Computed values

formula	space group	case	functional	remark	result
hexagonal La3MnGaS7	No. 173	neutral V_La defect, simulation box of 24 atoms	MGGAC	not the ground state	net spin magnetisation per cell 6.996 Bohr magnetons; largest atomic spin magnetic moment 3.860 Bohr magnetons
monoclinic Ti4Ir4Si3Ge	No. 6	-	PBEsol	-	atomic volume 14 Å³ per atom
tetragonal Pt5Al (101) surface	No. 123	slab thickness = 10.8 Å	rev-vdW-DF2	-	density of states within about 0.2 eV of the Fermi energy 0.952 states/eV per atom
tetragonal IrCoGa2	No. 123	Cu_Co defect, 1 out of 8	PBEsol	-	length of lattice vector a 2.962 angstrom; lattice constant c 5.798 angstrom; doped-site bond distance d_avg, averaged over the 8 nearest neighbours 2.521 angstrom; volumetric strain based on volume per atom 0.664 %
Ba8Au2P	C2/m	(100) surface, 19.9 Å film	mTASK	-	WF 1.9 eV
trigonal IrSn	No. 164	-	HISS	-	density of states within about 0.4 eV of the Fermi energy 0.282 states/eV per atom
tetragonal Hf2VZn (110) surface	No. 123	slab thickness = 20.8 Å	PET-OMat-S (machine-learned potential)	-	surface energy per unit area 1.7 J/m^2
monoclinic Ag6Al	No. 12	-	r²SCAN	-	length of lattice vector a 9.056 angstrom; cell length b 4.117 angstrom; lattice constant c 6.425 angstrom; ρ 9.445 g/cm³; mean nearest-neighbour (NN) spacing 2.835 angstrom; conventional unit cell angle β 98.31 °
rhombohedral NaCrSe2	No. 160	As_Se defect (site 2 of 2), 1 out of 14	r²SCAN	-	calculated largest eigenvalue gap in the neighborhood of the Fermi level 0.757 eV; calculated E_gap (HOMO-LUMO) 0.000 eV
La4SnPTe2	P2/m	neutral Sn-on-La antisite (next to 1 P, 2 Sn and 3 Te), 32-atom cell, from the pure elements	r²SCAN	-	ΔE_f 3.0 eV
monoclinic ordered Bi2S0.5Se2.5	No. 8	-	HSE06+D3	-	calculated energy band gap 1.0 eV
MnB4	Pnnm	(010) surface, 10.7 Å film	r²SCAN	doubtful	WF 5.8 eV